clean Mo(110), surface Mo atom (bonded to 10 Mo, and to Cl of the adsorbate; level with the adsorbate-free surface's top heavy atom; one of 6 alike) beside reacted GaCl3 (split into Ga (on Mo) and 3 × Cl (on Mo)), at a coverage of 0.89/nm² by r2SCAN on r2SCAN+rVV10 geometries (remark: other products may be lower) → initial-state Bader charge of Mo (no core hole) 0.18 e, QTAIM charge of Mo in the presence of the core hole, including the hole's charge -0.25 e, max–min spread in initial-state Mo 3d5/2 chemical shifts among like atoms 0.12 eV
2H-MoS2 [P6_3/mmc], substitutional F impurity at the S site next to a substitutional O impurity at the S site (F_S–O_S), 2H polytype, at the measured lattice, charge +1, atom: Mo with 1 O at 2.04 Å, 1 F at 2.22 Å and 4 S at 2.38 Å, 2.0 Å from the defect by r2SCAN meta-GGA → ground-state partial charge on molybdenum from Bader analysis 1.46 e, shift in the QTAIM atomic charge of Mo from its value in the defect-free crystal 0.20 e
Mo adatom on porous free-standing graphene lacking one six-atom ring, the 6 dangling-bond edge atoms each capped by one H, in its adsorbed configuration by r2SCAN+rVV10 → Bader charge on the Mo atom 0.65 e, atomic moment of molybdenum by Hirshfeld analysis 3.90 Bohr magnetons, net magnetic moment (spin) 4 Bohr magnetons, shortest Mo-C distance 2.18 Å
Ru(0001)-(2×2) with 0.25 ML of O in hcp sites, Mo atom (bonded to 5 Cl, and to O of the surface) of intact adsorbed MoCl5, at a coverage of 0.99/nm² by r2SCAN on r2SCAN+rVV10 geometries (remark: at best metastable, as a reacted form is lower) → initial-state Bader charge of Mo (no core hole) 1.77 e, QTAIM charge of Mo in the presence of the core hole, including the hole's charge 1.46 e, site-resolved Mo spin moment in the electronic ground state 1.58 Bohr magnetons, Mo local spin moment in the core-ionized state 1.78 Bohr magnetons, Bader electron gain ΔN of the adsorbate in response to core ionization (overestimates the transferred charge) 1.04
(111) facet of In2O3 in the bixbyite structure, hydroxylated to 3.4 bridging OH per nm², Mo atom (in ClMoO2; bonded to 2 O and Cl, and to O of the surface) of the adsorbed product of the step O-H* + MoO2Cl2 → O-MoO2Cl* + HCl, at a coverage of 0.56/nm² by r2SCAN on r2SCAN+rVV10 geometries (remark: the product may have lower forms) → initial-state Bader charge of Mo (no core hole) 2.56 e
bare w-ZnO(10-10), Mo atom (in MoO2; bonded to 2 O, and to 3 O of the surface) of the adsorbed product of the step MoO2Cl* → MoO2* + Cl* (earlier: MoO2Cl2 dissociates at its bond to Cl), at a coverage of 0.75/nm² by r2SCAN on r2SCAN+rVV10 geometries (remark: the product may have lower forms; less sure, as electrons probably drifted into a level that the hole pulls down) → QTAIM charge of Mo in the presence of the core hole, including the hole's charge 2.35 e, Bader electron gain ΔN of the adsorbate in response to core ionization (overestimates the transferred charge) 0.83
TiB2 [P6/mmm], Mo migration by the interstitial mechanism by r2SCAN meta-GGA → Bader charge on Mo at the saddle point 0.11 e, m_Mo at the TS 0.0 Bohr magnetons, relaxation volume at the saddle point 25.8 Å3, d_min(Mo-Ti) at the TS 1.98 Å, d_min(Mo-B) at the TS 1.99 Å
bare, unpassivated (110) RuAl, Mo atom (in F5Mo; bonded to 5 F, and to Ru of the surface) of reacted MoF6 (split into F5Mo (on Al and Ru) and F (on Al and Ru)), at a coverage of 1.00/nm² by r2SCAN on r2SCAN+rVV10 geometries (remark: other products may be lower) → initial-state Bader charge of Mo (no core hole) 1.98 e, QTAIM charge of Mo in the presence of the core hole, including the hole's charge 1.61 e, Bader electron gain ΔN of the adsorbate in response to core ionization (overestimates the transferred charge) 1.22
one Mo atom on free-standing monolayer h-BN with a single B vacancy, at 6% biaxial tension, where it lands by r2SCAN+rVV10 → Bader charge on the Mo atom 1.48 e, atomic moment of molybdenum by Hirshfeld analysis 2.55 Bohr magnetons, net magnetic moment (spin) 3 Bohr magnetons, shortest Mo-N distance 1.96 Å
gaseous tetrachlorooxomolybdenum (MoOCl4), Mo atom (bonded to O and 4 Cl), isolated molecule by r2SCAN on r2SCAN+rVV10 geometries → initial-state Bader charge of Mo (no core hole) 2.35 e, QTAIM charge of Mo in the presence of the core hole, including the hole's charge 1.98 e
Mo on Ta's site in amorphous Ta36Si14N50, mean over sites by r2SCAN meta-GGA (remark: a learned potential made the glass) → Bader charge on the Mo atom 1.11 e, Bader atomic volume of Mo 12.8 Å3, Mo magnetic moment 0.0 Bohr magnetons, nearest-neighbor distance of Mo 2.09 Å
TaSi2 [P6_222], Mo interstitial (Mo_i) by r2SCAN meta-GGA → Bader charge on Mo -1.12 e, local magnetic moment on Mo 0.0 Bohr magnetons, defect relaxation volume 25.9 Å3, minimum Mo-Si distance 2.24 Å, minimum Mo-Ta distance 2.62 Å
extra Mo atom in porous OSG (SiCOH) with CH3:Si = 2:3, for q = 0, averaged over cells with only the lowest-energy site of each counted by r2SCAN meta-GGA (remark: the glass is a bond-switching model) → Bader charge on the Mo atom 1.00 e, net magnetic moment (spin) 4 Bohr magnetons
bare Pd(111), Mo atom (in ClMoO2; bonded to 2 O and Cl, and to 2 Pd of the surface) of the adsorbed product of the step MoO2Cl2 → MoO2Cl* + Cl*, coverage 0.95 per nm² by r2SCAN on r2SCAN+rVV10 geometries (remark: the product may have lower forms) → initial-state Bader charge of Mo (no core hole) 2.13 e, QTAIM charge of Mo in the presence of the core hole, including the hole's charge 1.69 e, Bader electron gain ΔN of the adsorbate in response to core ionization (overestimates the transferred charge) 1.10
NiAl [Pm-3m], Mo migration by the vacancy mechanism, on Al's site, paired with a vacancy of Al by r2SCAN meta-GGA → Bader charge on Mo at the saddle point 0.75 e, m_Mo at the TS 0.0 Bohr magnetons, relaxation volume at the saddle point -0.4 Å3, d_min(Mo-Ni) at the TS 2.36 Å
an extra Mo atom in amorphous silicon oxycarbide with 9% C and no H, charge +2, mean over cells' lowest sites by r2SCAN meta-GGA (remark: the glass is a bond-switching model) → Bader charge on the Mo atom 1.51 e, net magnetic moment (spin) 4 Bohr magnetons